compound	symmetry	system	method	volume [Å³ per atom]
CdAg₂GeS₂Te₂	Fmm2	-	PET-MAD-S 1.6 (machine-learned potential)	27.4
AlScCu₂Se₄	I4̄2m	(001) plane strained biaxially by +1.5%	r2SCAN+D3(BJ)+SOC	22.6
SnInAg₆	Fm3̄m	-	PBEsol	17.9
Ga₂Al₃PAs₄	Imm2	-	GFN1-xTB (tight binding)	22.3